{"formula": "rhombohedral N8Sn3Zr3", "sg": "R3", "xc": "TASK", "mean electron effective mass [electron masses]": 0.34}
{"formula": "trigonal CdMg2O6Zn3", "sg": "P3m1", "case": "+1.2% isotropic strain within the (11-20) plane", "xc": "r²SCAN+D4", "mean electron effective mass [electron masses]": 0.28}
{"formula": "tetragonal BGeLiO4", "sg": "I-4", "case": "biaxially strained by +2.4% in the (001) plane, cell otherwise fixed", "xc": "r²SCAN+D3(BJ)", "mean electron effective mass [electron masses]": 0.57}
{"formula": "Zn4SSeTe2", "sg": "P3m1", "xc": "mBJ", "mean electron effective mass [electron masses]": 0.23}
{"formula": "orthorhombic Al2Bi2Ga2Se9", "sg": "Pbam", "xc": "PBE+D3(BJ)", "mean electron effective mass [electron masses]": 0.14}
{"formula": "tetragonal LuNbO4", "sg": "P-4m2", "case": "under 16 GPa", "xc": "PW91", "remark": "doubtful", "mean electron effective mass [electron masses]": 0.56}
{"formula": "monoclinic Mg6O7Zn", "sg": "C2/m", "xc": "GGA-PBEsol", "mean electron effective mass [electron masses]": 0.34}
{"formula": "SnSiO4", "sg": "F-43m", "xc": "r²SCAN", "mean electron effective mass [electron masses]": 0.51}
{"formula": "tetragonal LuS4V", "sg": "I41/amd", "case": "-2% [110] uniaxial strain", "xc": "RPBE", "mean electron effective mass [electron masses]": 0.54}
{"formula": "rhombohedral GaIn3S2Se2", "sg": "R3m", "case": "-1% isotropic strain within the (0001) plane", "xc": "PBE+D3(BJ)", "mean electron effective mass [electron masses]": 0.12}
{"formula": "tetragonal MoO6W", "sg": "P4mm", "xc": "GLLB-SC", "remark": "doubtful", "mean electron effective mass [electron masses]": 0.35}
{"formula": "gamma-CuBr", "sg": "F-43m", "xc": "GGA-PBEsol", "mean electron effective mass [electron masses]": 0.11, "measured": "electron mass = 0.28 m_e"}
{"formula": "rhombohedral CdSeTeZn", "sg": "R3m", "xc": "GGA-PBEsol", "mean electron effective mass [electron masses]": 0.07}
{"formula": "tetragonal Ba2O6SnTi", "sg": "P4/mmm", "xc": "GGA-PBE", "mean electron effective mass [electron masses]": 0.29}
{"formula": "InGaSe2", "sg": "I222", "xc": "r²SCAN", "remark": "doubtful: the gap is so narrow that the bands may be inverted", "mean electron effective mass [electron masses]": 0.42}
{"formula": "orthorhombic Mg3O5Zn2", "sg": "Immm", "xc": "GGA-PBEsol", "mean electron effective mass [electron masses]": 0.29}
{"formula": "orthorhombic AgTe", "sg": "Pnma", "case": "-3.6% isotropic strain within the (001) plane", "xc": "GGA-PBE", "mean electron effective mass [electron masses]": 0.16}
{"formula": "2H-AgAlO2", "case": "+1.5% isotropic strain within the (0001) plane", "xc": "GGA-PBE", "mean electron effective mass [electron masses]": 0.50}
{"formula": "orthorhombic MgPbS6Zr2", "sg": "Pmm2", "xc": "r²SCAN", "remark": "doubtful", "mean electron effective mass [electron masses]": 0.78}
{"formula": "rhombohedral InO3Sc", "sg": "R3c", "xc": "GGA-PBE", "mean electron effective mass [electron masses]": 0.39}
{"formula": "monoclinic AsGa4P3", "sg": "Cm", "case": "-1.5% [010] uniaxial strain", "xc": "SCAN", "remark": "doubtful", "mean electron effective mass [electron masses]": 0.19}
{"formula": "GeSe6Sn2", "case": "2D sheet, ε_biax = +6% in plane", "xc": "GGA-PBE", "mean electron effective mass [electron masses]": 0.34}
{"formula": "tetragonal Ba3In2O6", "sg": "I4/mmm", "case": "biaxially strained by -2.4% in the (100) plane, cell otherwise fixed", "xc": "DFT-LDA", "mean electron effective mass [electron masses]": 0.32}
{"formula": "orthorhombic GeO8SiSn2", "sg": "Immm", "case": "-0.75% isotropic strain within the (001) plane", "xc": "GGA-PBEsol", "mean electron effective mass [electron masses]": 0.24}